According to G0W0 from r2SCAN, ScAlO<sub>3</sub> (scandium aluminate) [R3m] has a minimum direct band gap E<sub>g</sub> (G0W0 on r2SCAN) of 7.11 eV and an offset of the smallest direct gap above the band gap in G0W0 starting from r2SCAN of 0.04 eV.
At the G0W0 from r2SCAN level, Ge1 O3 Sn1 [R-3] (start: r²SCAN) shows a minimum direct band gap E<sub>g</sub> (G0W0 on r2SCAN) of 4.51 eV and an offset of the smallest direct gap above the band gap in G0W0 starting from r2SCAN of 1.02 eV.
According to G0W0 from r2SCAN, As1 Au2 K5 O4 [P-42m] (start: r²SCAN) has a minimum direct band gap E<sub>g</sub> (G0W0 on r2SCAN) of 2.62 eV and an offset of the smallest direct gap above the band gap in G0W0 starting from r2SCAN of 0.02 eV.
According to G0W0 from r2SCAN, spinel zinc rhodium oxide has a minimum direct band gap E<sub>g</sub> (G0W0 on r2SCAN) of 2.34 eV and an offset of the smallest direct gap above the band gap in G0W0 starting from r2SCAN of 0.00 eV. As measured, ZnRh2O4 (Fd-3m) has a band gap of 2.2 eV (spinel, approximate).
At the G0W0 from r2SCAN level, Ba1 Ga1 Ge1 H1 [P3m1] (start: r²SCAN) shows a minimum direct band gap E<sub>g</sub> (G0W0 on r2SCAN) of 0.94 eV and an offset of the smallest direct gap above the band gap in G0W0 starting from r2SCAN of 0.00 eV.
According to G0W0 from r2SCAN, O4 Ra2 Ti1 [C2/m] has a minimum direct band gap E<sub>g</sub> (G0W0 on r2SCAN) of 5.60 eV and an offset of the smallest direct gap above the band gap in G0W0 starting from r2SCAN of 0.10 eV.
According to G0W0 from r2SCAN, Li1 O6 V1 W1 [R3] (start: r²SCAN) has a minimum direct band gap E<sub>g</sub> (G0W0 on r2SCAN) of 4.15 eV and an offset of the smallest direct gap above the band gap in G0W0 starting from r2SCAN of 0.07 eV.
At the G0W0 from r2SCAN level, Au3 Rb3 Sb2 [R-3m] shows a minimum direct band gap E<sub>g</sub> (G0W0 on r2SCAN) of 2.01 eV and an offset of the smallest direct gap above the band gap in G0W0 starting from r2SCAN of 0.19 eV.
At the G0W0 from r2SCAN level, H<sub>2</sub>O (water) [Cmc2<sub>1</sub>] shows a minimum direct band gap E<sub>g</sub> (G0W0 on r2SCAN) of 10.13 eV and an offset of the smallest direct gap above the band gap in G0W0 starting from r2SCAN of 0.18 eV. In the lab, H2O (ice, P63/mmc) shows an optical gap of 7.4 eV (ultraviolet absorption edge).
According to G0W0 from r2SCAN, Ga1 Mo1 O4 [C2/m] (start: r²SCAN) has a minimum direct band gap E<sub>g</sub> (G0W0 on r2SCAN) of 2.10 eV and an offset of the smallest direct gap above the band gap in G0W0 starting from r2SCAN of 0.23 eV.
At the G0W0 from r2SCAN level, Br1 F8 N1 [Cm] (start: r²SCAN) shows a minimum direct band gap E<sub>g</sub> (G0W0 on r2SCAN) of 8.82 eV and an offset of the smallest direct gap above the band gap in G0W0 starting from r2SCAN of 0.00 eV.
According to G0W0 from r2SCAN, Ca1 La1 N2 Na1 [P3m1] has a minimum direct band gap E<sub>g</sub> (G0W0 on r2SCAN) of 2.72 eV and an offset of the smallest direct gap above the band gap in G0W0 starting from r2SCAN of 0.00 eV.
At the G0W0 from r2SCAN level, Hf1 O6 Sr2 Zr1 [I4/m] shows a minimum direct band gap E<sub>g</sub> (G0W0 on r2SCAN) of 6.17 eV and an offset of the smallest direct gap above the band gap in G0W0 starting from r2SCAN of 0.08 eV.
According to G0W0 from r2SCAN, F6 Hf1 Hg3 Se2 [P-3m1] has a minimum direct band gap E<sub>g</sub> (G0W0 on r2SCAN) of 4.58 eV and an offset of the smallest direct gap above the band gap in G0W0 starting from r2SCAN of 0.41 eV.
According to G0W0 from r2SCAN, I1 Li3 S3 Ti1 [Pm] has a minimum direct band gap E<sub>g</sub> (G0W0 on r2SCAN) of 2.21 eV and an offset of the smallest direct gap above the band gap in G0W0 starting from r2SCAN of 0.00 eV.
According to G0W0 from r2SCAN, K1 Na1 S2 Te1 [Cmc2<sub>1</sub>] has a minimum direct band gap E<sub>g</sub> (G0W0 on r2SCAN) of 2.31 eV and an offset of the smallest direct gap above the band gap in G0W0 starting from r2SCAN of 0.16 eV.
At the G0W0 from r2SCAN level, Ge1 I2 Te3 [P-3m1] (start: r²SCAN) shows a minimum direct band gap E<sub>g</sub> (G0W0 on r2SCAN) of 1.27 eV and an offset of the smallest direct gap above the band gap in G0W0 starting from r2SCAN of 0.17 eV.
At the G0W0 from r2SCAN level, Ag1 Bi1 O6 Ti2 [Cm] (start: r²SCAN) shows a minimum direct band gap E<sub>g</sub> (G0W0 on r2SCAN) of 3.63 eV and an offset of the smallest direct gap above the band gap in G0W0 starting from r2SCAN of 0.17 eV.
According to G0W0 from r2SCAN, Cd1 Ge1 P2 S6 [R3] has a minimum direct band gap E<sub>g</sub> (G0W0 on r2SCAN) of 3.33 eV and an offset of the smallest direct gap above the band gap in G0W0 starting from r2SCAN of 0.35 eV.
According to G0W0 from r2SCAN, Cd5 I2 Se4 [P-4m2] (start: r²SCAN) has a minimum direct band gap E<sub>g</sub> (G0W0 on r2SCAN) of 2.28 eV and an offset of the smallest direct gap above the band gap in G0W0 starting from r2SCAN of 0.00 eV.
According to G0W0 from r2SCAN, BaZnF<sub>4</sub> (barium zinc fluoride) [Cmc2<sub>1</sub>] has a minimum direct band gap E<sub>g</sub> (G0W0 on r2SCAN) of 9.00 eV and an offset of the smallest direct gap above the band gap in G0W0 starting from r2SCAN of 0.06 eV.
According to G0W0 from r2SCAN, As1 P1 Pt1 [P2<sub>1</sub>3] has a minimum direct band gap E<sub>g</sub> (G0W0 on r2SCAN) of 1.71 eV and an offset of the smallest direct gap above the band gap in G0W0 starting from r2SCAN of 0.62 eV.
At the G0W0 from r2SCAN level, I1 In1 Te1 [P3m1] (start: r²SCAN) shows a minimum direct band gap E<sub>g</sub> (G0W0 on r2SCAN) of 2.35 eV and an offset of the smallest direct gap above the band gap in G0W0 starting from r2SCAN of 0.00 eV.
At the G0W0 from r2SCAN level, Ra2BiNbO6 [I4/m] (start: r²SCAN) shows a minimum direct band gap E<sub>g</sub> (G0W0 on r2SCAN) of 3.65 eV and an offset of the smallest direct gap above the band gap in G0W0 starting from r2SCAN of 0.00 eV.